r2SCAN+rVV10//rev-vdW-DF2 run on Mo(cyclo[CCHCHCHCHCH])(C6H6)/Mo(110) (remark: the same calculation in rev-vdW-DF2 missed its lab check) finished: formation energy E_f with respect to solid molybdenum and gaseous CH4 and H2 = 10.69 eV
HSE06-D3//r2SCAN+rVV10 run on Ge(OMe)4 adsorbed on hydroxylated α-Al2O3(0001), with 15.3 bridging OH per nm², adsorbed without dissociation, 0.73/nm² (remark: not checked against measurements) finished: E_ads (negative for stable adsorption) = -1.03 eV
r2SCAN + a Boltzmann size-effect model run on Li2PtIn in F-43m, (111)-oriented single crystal, current in the (111) plane at 90° to [10-1], completely diffuse boundary scattering at the surfaces (remark: not checked against measurements; its bulk resistivity comes from a calculation that missed its lab check) finished: resistivity of a 5 nm wide square wire at 295 K = 26.6 μΩ-cm, resistivity of a 10 nm wide square wire at 295 K = 17.6 μΩ-cm, resistivity of a 20 nm wide square wire at 295 K = 13.0 μΩ-cm
hybrid DFT (HSE06) run on CaCu5-type LaCu5 in P6/mmm, r2SCAN structure finished: (ρ₀λ)_a, constant mean free path = 14.2 ×10⁻¹⁶ Ω m², c-axis ρ₀λ figure of merit in the constant-mean-free-path approximation = 6.44 ×10⁻¹⁶ Ω m², resistivity times electron mean free path (same λ for all states, from the directional mean of the conductivity) = 10.1 ×10⁻¹⁶ Ω m²
r2SCAN+rVV10 run on Dy:ZrO2 in the antipolar Pbca phase, 12.5 cation% Dy, with compensating V_O on 3.12% of O sites, no applied stress, one SQS realization with cell contents Zr28Dy4O62 finished: average volume per cation = 34.52 Å³
harmonic transition-state theory on RPBE//rev-vdW-DF2 run on N₂H₄* → NH₂NH* + H* on Hf/N-terminated HfN(100) (remark: the barrier may be too low, as DFT didn't follow the whole path) finished: log10 of the reactive sticking probability at 300 °C = -4.7
r2SCAN-D4//ωB97X-D3(BJ) run on gas-phase ion-pair formation e⁻ + Te(tBu)2 → Te(tBu)⁻ + tBu⁺ + e⁻ (remark: not checked against measurements) finished: thermochemical threshold at 0 K = 6.67 eV
r2SCAN+rVV10 run on clean (110) surface of tungsten, tricarbonyl(trimethylenemethane)ruthenium adsorbed on a full inhibitor layer of butanethiol (bound by BuSH → C4H9* + S* + ½ H2; 2.7 per nm²), less one molecule per cell,, simulation cell cross-section 1.48 nm² (remark: not checked against measurements; the inhibitors move aside, over an unknown barrier) finished: energy of molecular adsorption, with negative values meaning bound = -4.01 eV
RPBE//rev-vdW-DF2 run on decomposition of Al(CH3CH(CH2)CH3)2F* to Al(CH3CH(CH2)CH3)F* and CH3CH(CH2)CH3* on the Al/Co-terminated (110) surface of CoAl (remark: an earlier saddle may be higher; no saddle was found on the path; the top lies below the separated reactants or products) finished: energy barrier of the proposed pathway from the adsorbed reactant = -0.09 eV, apparent activation energy along the proposed path, relative to the reactant in the gas phase = -0.23 eV
HSE06 + transition-state theory with r2SCAN prefactors run on H_i in amorphous InGaZnO4 generated with a cooling rate of 3 K/ps, independent structural model 5 with 168 atoms (remark: a learned potential made the glass; the activation energy is too high, to judge by measurements) finished: Ea of defect diffusion in charge state +1, 100–400 °C = 1.02 eV, log10 of the diffusion pre-exponential factor D0 in cm²/s, charge state +1, 100 to 400 °C = -1.7
DD-PBE0 on HSE06 geometries run on β-trisilicon tetranitride, C incorporated on the Si sublattice, charge -3, spin 1/2, about C1 symmetry, nucleus: Si with 4 N at 1.71 to 2.13 Å and 1 C at 1.94 Å, 1.94 Å from the atom with the most spin (remark: this charge is never the stable one) finished: spin density integrated over the atom's Voronoi cell = -0.004 electrons
r2SCAN+rVV10//rev-vdW-DF2 run on dissociation of adsorbed CH3N into adsorbed CH2N and H on Ru(10-11) (remark: not checked against measurements) finished: energy of reaction with all species adsorbed separately = -0.10 eV